Ge-doped tetragonal Hf0.75Zr0.25O2 (P42/nmc) with 6.25% of the cation sites substituted, fully relaxed, single Hf23Zr7Ge2O64 SQS; r2SCAN meta-GGA (remark: not checked against measurements); computed band-gap energy (counting any defect levels) 4.83 eV
perovskite cell of 8 CaTiO3 units with co-substitution of 2 Ca by Sr and 2 Ti by Hf, single special quasirandom structure, fully relaxed (zero stress), SG Cc; DD-PBE0 on r²SCAN+rVV10 geometries (remark: not checked against measurements); computed band-gap energy 4.40 eV
8-formula-unit perovskite SrHfO3 supercell with 1 Bi_Sr and 1 K_Sr, unstressed, most stable arrangement identified, Pm space group; DD-PBE0 on r²SCAN+rVV10 geometries (remark: not checked against measurements); computed band-gap energy 6.09 eV
Sr/Nb co-doped tetragonal ZrO2 (P42/nmc) with 3.12% Sr and 6.25% Nb on the cation sites, fully relaxed, single Zr29Nb2SrO64 SQS; DFT-LDA (remark: not checked against measurements); computed band-gap energy (counting any defect levels) 3.47 eV
layered hexagonal (held flat) AlN with Be on 25% of the cation sites and Hf on 25% of the cation sites, stress-free, one quasi-random Al24Be12Hf12N48 cell; HSE06 on r²SCAN+rVV10 geometries (remark: this method missed its lab check); computed band-gap energy (counting any defect levels) 1.60 eV
monoclinic P21/c Hf0.5Zr0.5O2 with 6.25% cation-site Sr doping and 3.12% of O sites vacant for charge compensation, polar-phase (001) in-plane lattice, ε∥ = +2%, this phase in its lowest-energy epitaxial orientation, single quasirandom Hf15Zr15Sr2O62 supercell; r²SCAN+rVV10 (remark: not checked against measurements); computed band-gap energy (counting any defect levels) 4.20 eV
GdScO3 perovskite, P21/c film in (111) orientation, strained +2% along both in-plane directions; HSE06 on r²SCAN+rVV10 geometries (remark: not checked against measurements; 4f levels left out); computed band-gap energy 6.34 eV
antipolar orthorhombic (Pbca) ZrO2 with Tb on 18.8% of the cation sites and compensating vacancies on 4.69% of the O sites, stress-free, one quasi-random Zr26Tb6O61 cell; HSE06 on r²SCAN+rVV10 geometries (remark: not checked against measurements; the antipolar phase is strongly distorted; a more distorted form of the stress-free antipolar phase is lower; 4f levels left out); computed band-gap energy (counting any defect levels) 4.97 eV
antipolar orthorhombic ZrO2 (space group Pbca) in which niobium substitutes for 6.25% of the cations and nitrogen for 3.12% of the anions, fully relaxed, single Zr30Nb2O62N2 SQS; HSE06 on r²SCAN+rVV10 geometries (remark: not checked against measurements); computed band-gap energy (counting any defect levels) 4.22 eV
tetragonal (P42/nmc) Hf0.5Zr0.5O2 with uncompensated vacancies on 1.56% of the O sites, clamped to the polar phase's (111) plane at -2% biaxial strain, in its own lowest orientation, one quasi-random Hf16Zr16O63 cell; DFT (PBEsol) (remark: not checked against measurements; the tetragonal cell is distorted, and is tetragonal only on average); computed band-gap energy (counting any defect levels) 1.19 eV
polar o-phase of Hf0.5Zr0.5O2 (Pca2₁), polar-phase (101) in-plane lattice, ε∥ = -1%, this phase in its lowest-energy epitaxial orientation, single quasirandom Hf16Zr16O64 supercell; DFT (PBEsol) (remark: not checked against measurements); computed band-gap energy 4.05 eV
polar Pca2₁ HfO2 with cation-site fractions of 3.12% Sr and 6.25% Nb, fully relaxed, single Hf29Nb2SrO64 SQS; r2SCAN meta-GGA (remark: not checked against measurements); computed band-gap energy (counting any defect levels) 3.47 eV
a parallel bilayer of MgBr2 on HfSe2 in AbC AbC stacking, sites lettered from the bottom, anions in capitals, strained to a common lattice; HSE06 on r²SCAN+rVV10 geometries (remark: not checked against measurements); computed band-gap energy 1.38 eV
antipolar Pbca phase of ZrO2 with Al and V substituted on 3.12% and 3.12% of the cation sites, respectively, fully relaxed, single Zr30AlVO64 SQS; HSE06 on r²SCAN+rVV10 geometries (remark: not checked against measurements); computed band-gap energy (counting any defect levels) 3.16 eV
non-polar orthorhombic (Pbcn) Hf0.5Zr0.5O2 with S on 6.25% of the anion sites, fully relaxed, single Hf16Zr16O60S4 SQS; r²SCAN+rVV10 (remark: not checked against measurements); computed band-gap energy (counting any defect levels) 3.62 eV
polar orthorhombic (Pca21) HfO2 with Sr on 6.25% of the cation sites and Ta on 12.5% of the cation sites, stress-free, one quasi-random Hf26Ta4Sr2O64 cell; HSE06 hybrid DFT (remark: not checked against measurements); computed band-gap energy (counting any defect levels) 5.29 eV